VPd5Au2 (I4/mmm) by PBEsol -> E_form -0.2 eV per atom
Zr2AlSi2, slab cut parallel to the (100) plane, ≈8-Å-thick layer with the outermost Al substituted by In, indices in the ordered crystal's lattice basis by N12-SX -> mean density of states in a window of roughly ±0.2 eV centred on EF 0.413 states/eV per atom
Re3Cl8F (P1), near configuration by HSE06 -> calculated largest spacing between adjacent energy levels near the Fermi level 1.459 eV, calculated gap between the highest occupied and lowest unoccupied levels 1.459 eV
Co2AlGe (Fm-3m) by r²SCAN -> cell parameter a 5.686 angstrom